Computed values

At the r2SCAN+U level, NiReF6 (space group R-3, #148) shows a density-of-states mass of conduction electrons of 9.6 mₑ, a 300 K effective density of conduction-band states NC of 7.5e+20 per cm³, a ΔE to next CB (same spin) of 0.01 eV, an energy of the opposite-spin conduction band minimum above the CBM of 0.36 eV, an effective hole mass of 24 mₑ and a DOS effective mass m*_DOS (holes) of 19 mₑ.

According to r²SCAN, Zn2InRuO6 (space group C2/c, #15) has a density-of-states mass of conduction electrons of 7.0 mₑ, a 300 K effective density of conduction-band states NC of 4.6e+20 per cm³, a ΔE to next CB (same spin) of 0.00 eV, an effective hole mass of 4.3 mₑ, a DOS effective mass m*_DOS (holes) of 6.2 mₑ and a NV (300 K) of 3.9e+20 per cm³.

According to r2SCAN+rVV10, LiNpICl4 (space group C2/m, #12) has a density-of-states mass of conduction electrons of 15 mₑ, a 300 K effective density of conduction-band states NC of 1.4e+21 per cm³, a ΔE to next CB (same spin) of 0.09 eV, an effective hole mass of 5.7 mₑ, a DOS effective mass m*_DOS (holes) of 5.5 mₑ and a NV (300 K) of 3.2e+20 per cm³.

According to r2SCAN+rVV10, C2H2ClN3 (space group Pca21) has a density-of-states mass of conduction electrons of 1.8 mₑ, a 300 K effective density of conduction-band states NC of 5.8e+19 per cm³, an energy offset of the second conduction band from the first of 0.14 eV, an effective hole mass of 14 mₑ, a DOS effective mass m*_DOS (holes) of 11 mₑ and a NV (300 K) of 8.8e+20 per cm³.

According to r2SCAN+rVV10, RbSn3As3 (space group Pnma, #62) has a density-of-states mass of conduction electrons of 0.62 mₑ, a 300 K effective density of conduction-band states NC of 1.2e+19 per cm³, an energy offset of the second conduction band from the first of 0.00 eV, an effective hole mass of 0.55 mₑ, a DOS effective mass m*_DOS (holes) of 0.95 mₑ and a NV (300 K) of 2.3e+19 per cm³.

According to r2SCAN+U, K2Co3ScF12 (space group C2/m, #12) has a density-of-states mass of conduction electrons of 12 mₑ, a 300 K effective density of conduction-band states NC of 1e+21 per cm³, a ΔE to next CB (same spin) of 0.04 eV, an effective hole mass of 7.8 mₑ, a DOS effective mass m*_DOS (holes) of 11 mₑ and a NV (300 K) of 9e+20 per cm³.

According to r2SCAN+rVV10, K2EuGeSe5 (space group P21/c, #14) has a density-of-states mass of conduction electrons of 1.1 mₑ, a 300 K effective density of conduction-band states NC of 2.9e+19 per cm³, a ΔE to next CB (same spin) of 0.00 eV, an energy of the opposite-spin conduction band minimum above the CBM of 0.02 eV, a DOS effective mass m*_DOS (holes) of 24 mₑ and a NV (300 K) of 3e+21 per cm³.

At the r²SCAN level, Gd(OH)S (space group P21/m, #11) shows a density-of-states mass of conduction electrons of 3.6 mₑ, a 300 K effective density of conduction-band states NC of 1.7e+20 per cm³, a ΔE to next CB (same spin) of 0.02 eV, an effective hole mass of 1.1 mₑ, a DOS effective mass m*_DOS (holes) of 2.3 mₑ and a NV (300 K) of 8.9e+19 per cm³.

According to r2SCAN+rVV10, Ba4SnS5 (space group I4, #79) has a density-of-states mass of conduction electrons of 0.60 mₑ, a 300 K effective density of conduction-band states NC of 1.2e+19 per cm³, an energy offset of the second conduction band from the first of 0.40 eV, an effective hole mass of 1.3 mₑ, a DOS effective mass m*_DOS (holes) of 6.4 mₑ and a NV (300 K) of 4.1e+20 per cm³.

According to r2SCAN+rVV10, C8H6N6NiZn (space group C2/c) has a density-of-states mass of conduction electrons of 3.1 mₑ, a 300 K effective density of conduction-band states NC of 1.3e+20 per cm³, an energy offset of the second conduction band from the first of 0.00 eV, a DOS effective mass m*_DOS (holes) of 29 mₑ, a NV (300 K) of 4e+21 per cm³ and an energy separation between the two highest valence bands of 0.00 eV.

At the r2SCAN+rVV10 level, RbKGeS3 (space group C2/m, #12) shows a density-of-states mass of conduction electrons of 1.1 mₑ, a 300 K effective density of conduction-band states NC of 2.9e+19 per cm³, an energy offset of the second conduction band from the first of 0.85 eV, an effective hole mass of 3.2 mₑ, a DOS effective mass m*_DOS (holes) of 4.1 mₑ and a NV (300 K) of 2.1e+20 per cm³.

According to r2SCAN+U+rVV10, CsNpVCl6 (space group P312) has a density-of-states mass of conduction electrons of 19 mₑ, a 300 K effective density of conduction-band states NC of 2e+21 per cm³, a ΔE to next CB (same spin) of 0.13 eV, a DOS effective mass m*_DOS (holes) of 20 mₑ, a NV (300 K) of 2.3e+21 per cm³ and an E(VB) − E(VB−1) in the spin channel of the valence-band maximum of 0.11 eV.